DFT results

An O atom (bonded to 1 In and 2 Ga; 3.04 Å from the defect) at an O vacancy holding one H (charge +1; as H on metal; the missing O was bonded to 1 In, 1 Ga and 1 Zn; nearest metals In at 1.7 Å, Ga at 2.1 Å, Zn at 2.2 Å, Zn at 2.8 Å and Ga at 3.0 Å) in a-InGaZnO$_{4}$ obtained at a quenching rate of 3 K ps⁻¹ was studied in DFT (r2SCAN) (remark: not checked against measurements; a learned potential made the glass; without the cell's charged background, about 0.2 eV higher per unit of positive charge; with the core hole its sign may differ), where its O 1s binding energy shift in the initial-state approximation, relative to the O mean in the pristine film equals 0.33 eV and its initial-state chemical shift of the O 1s XPS binding energy from the same atom's defect-free value equals 0.08 eV.